{"compound": "HI adsorbed on Ru(0001) with an I precoverage of 5.9 nm⁻²", "system": "slab area 1.02 × 10⁻¹⁴ cm² per cell", "method": "optB88-vdW//rev-vdW-DF2", "remark": "the same calculation in rev-vdW-DF2 missed its lab check on clean surfaces; an adsorbed state may be short-lived", "weakening of adsorption relative to the clean surface (positive if weaker) [eV]": 0.02}